First-principles data

Within HSE06-D3(BJ)//r2SCAN+rVV10, tricarbonyl(2,3-dimethylbutadiene)ruthenium adsorbed on a full inhibitor layer of trimethoxy(propyl)silane (bound by Si(nPr)(OMe)3 + H* → SiC5H13O2* + CH4O; 2.8 per nm²), less one molecule per cell, on amorphous SiO2 with 4.1 OH per nm² (1.45 nm² cell) (remark: not checked against measurements; one patch of a glass that a learned potential made; the slab has a lower form) is found to have a non-dissociative adsorption energy (negative if bound) of -0.93 eV.